clean, 2×1-reconstructed (001) face of silicon, band of the symmetric Si-H stretch of SiH2 bonded to Si (one mode per cell) at the reacting site after the step Si2H6(g) → Si2H5* + H* (at the two atoms of one dimer (bare Si and bare Si)), 2.4 nm² surface cell; rev-vdW-DF2 (remark: the product may have lower forms); harmonic normal-mode frequency 2112 cm^-1